[GGA-PBEsol] GeSi5 in P3m1: transverse elastic wave velocity in the polycrystal = 4.577 km/s, Θ_D (elastic) = 551.6 K
[PET-OMat-S (machine-learned potential)] Ta2Nb2AsP3 in Cm: transverse elastic wave velocity in the polycrystal = 3.408 km/s, Θ_D (elastic) = 443.7 K
[SevenNet-0 (machine-learned potential)] Sr3Ca3Pt3AgAu2 in C2: transverse elastic wave velocity in the polycrystal = 1.525 km/s, Θ_D (elastic) = 170.8 K
[GGA-PBEsol] Rb2KInI3Br in Pm: transverse elastic wave velocity in the polycrystal = 1.245 km/s, Θ_D (elastic) = 118.3 K
[GGA-PBEsol] ZnScGaSe2STe in P1: transverse elastic wave velocity in the polycrystal = 1.504 km/s, Θ_D (elastic) = 169.0 K
[SevenNet-0 (machine-learned potential)] LiCuGa2SeS3 in P1: transverse elastic wave velocity in the polycrystal = 2.419 km/s, Θ_D (elastic) = 294.4 K
[PET-MAD-S 1.6 (machine-learned potential)] Hg6S2Te3Se in P1: transverse elastic wave velocity in the polycrystal = 1.311 km/s, Θ_D (elastic) = 139.7 K
[GGA-PBEsol] SrYAgTe3 in Cmcm: transverse elastic wave velocity in the polycrystal = 1.474 km/s, Θ_D (elastic) = 159.6 K
[N12] HfZrNiS4 in Cm: transverse elastic wave velocity in the polycrystal = 2.766 km/s, Θ_D (elastic) = 347.4 K
[r²SCAN] Be2Cd2SeTe3 in Fmm2: transverse elastic wave velocity in the polycrystal = 2.091 km/s, Θ_D (elastic) = 232.1 K
[PET-OMAD-S (machine-learned potential)] CsTlCu2Br3Cl in P1: transverse elastic wave velocity in the polycrystal = 0.901 km/s, Θ_D (elastic) = 94.15 K
[GGA-PBEsol] Sc4Ag4Al3Ga in Imm2: transverse elastic wave velocity in the polycrystal = 2.974 km/s, Θ_D (elastic) = 374.5 K
[GGA-PBEsol] Bi2SO6 in C2/c: transverse elastic wave velocity in the polycrystal = 2.281 km/s, Θ_D (elastic) = 324.4 K
[r²SCAN] Fe2RuGa3 in P4/mmm (remark: doubtful: it relaxed to a cell whose proportions differ from the given one's by over 8%): transverse elastic wave velocity in the polycrystal = 1.962 km/s, Θ_D (elastic) = 280.9 K
[PET-MAD-S 1.6 (machine-learned potential)] Ba4AgAu3Sb4 in C2: transverse elastic wave velocity in the polycrystal = 1.849 km/s, Θ_D (elastic) = 193.7 K
[GGA-PBEsol] InGa2Al2P5 in I-4m2: transverse elastic wave velocity in the polycrystal = 3.514 km/s, Θ_D (elastic) = 420.3 K
[LDA] Ca5S4Se in C2/m: transverse elastic wave velocity in the polycrystal = 3.830 km/s, Θ_D (elastic) = 447.5 K
[MACE-MPA-0 (machine-learned potential)] NaSr2AcTe3Se in Pm: transverse elastic wave velocity in the polycrystal = 1.959 km/s, Θ_D (elastic) = 196.6 K
[MACE-MPA-0 (machine-learned potential)] Ca3Pd6Sn2Pb in C2/m: transverse elastic wave velocity in the polycrystal = 1.740 km/s, Θ_D (elastic) = 206.5 K
[GGA-PBEsol] Mg2V2O7 in C2/m: transverse elastic wave velocity in the polycrystal = 3.668 km/s, Θ_D (elastic) = 534.2 K
[PET-OMAD-S (machine-learned potential)] Ru4Al3Ga in Im-3m: transverse elastic wave velocity in the polycrystal = 3.335 km/s, Θ_D (elastic) = 469.1 K
[GGA-PBEsol] NaHfZrN3 in C2/m: transverse elastic wave velocity in the polycrystal = 3.482 km/s, Θ_D (elastic) = 494.1 K
[r²SCAN] TaH in Cccm: transverse elastic wave velocity in the polycrystal = 2.281 km/s, Θ_D (elastic) = 351.3 K
[PET-MAD-S 1.6+D3(BJ) (machine-learned potential)] AlGaNP in P1: transverse elastic wave velocity in the polycrystal = 4.151 km/s, Θ_D (elastic) = 557.5 K